InMn2GaO6 (R3, rhombohedral)
functional: HISS
calculated gap between filled and empty levels: 1.948 eV
largest spin moment on one atom: 4.308 μB